Simulation summary

Li2BiNbO6 (space group R-3, No. 148) was studied in PET-OMat-S (machine-learned potential), where its lowest zone-centre optic mode frequency (negative when imaginary) equals 118.3 cm^-1. rock-salt CrN (space group Fm-3m) was studied in PBE (remark: not the ground state; doubtful), where its speed of sound (longitudinal, polycrystalline) equals 7.357 km/s, its speed of sound (shear waves, polycrystal) equals 4.050 km/s and its θD^el equals 648.3 K.